{"compound": "AcLaS2Se2Tl2", "space_group": "#10", "method": "PBEsol", "lowest optical phonon at the zone centre (negative if imaginary) [cm⁻¹]": 18.64, "mean electronic relative permittivity": 7.473, "long-wavelength refractive index (mean over directions)": 2.734}
{"compound": "SrGaBS4", "space_group": "P4/nbm", "method": "r²SCAN", "density [g/cm³]": 3.098, "mean distance to the nearest neighbour [Å]": 2.173, "lattice constant a [Å]": 7.425, "lattice constant c [Å]": 5.763, "mean distance from the B site to its 4 nearest neighbours [Å]": 1.971}
{"compound": "BS3Y", "space_group": "#12", "method": "TASK", "hole mass (harmonic mean over directions) [m_e]": 0.812}
{"compound": "Al3BP3Sb", "space_group": "#25", "system": "on the lattice of Al3BP3As", "method": "LDA", "density of states within about 0.4 eV of the Fermi level [states/eV per atom]": 0.097}
{"compound": "Cu2NiSc3", "space_group": "#65", "method": "AM05", "density of states within about 0.2 eV of the Fermi level [states/eV per atom]": 0.706}
{"compound": "GeNaSb", "space_group": "#186", "system": "+2% biaxial strain in the (0001) plane", "method": "optB88-vdW", "calculated band gap [eV]": 0.0}
{"compound": "CS2", "space_group": "Pa-3", "method": "rev-vdW-DF2", "volume [Å³/atom]": 26}
{"compound": "AlIn2N4Sc", "space_group": "#65", "system": "at 1.5 GPa", "method": "r²SCAN", "lowest optical phonon at the zone centre (negative if imaginary) [cm⁻¹]": 93.00}
{"compound": "Br3ClI2Rb2Zr", "space_group": "#42", "method": "PET-MAD-S 1.6 (machine-learned potential)", "remark": "doubtful: the cell and its end members may not have kept one structure", "energy of mixing from Rb2ZrClBr5 and Rb2ZrClI5 in the I4mm structure [meV/atom]": 0.394}
{"compound": "Co2Ta3W", "space_group": "#42", "method": "r2SCAN+rVV10", "volume [Å³/atom]": 15}
{"compound": "tetrachloroplumbane (PbCl4)", "space_group": "#15", "system": "at 3 GPa", "method": "r2SCAN+D3(BJ)", "remark": "without LO-TO splitting", "highest zone-center phonon frequency [cm-1]": 349}
{"compound": "Ni2W", "space_group": "#71", "system": "-2% biaxial strain in the (001) plane", "method": "r²SCAN", "volume [Å³/atom]": 12}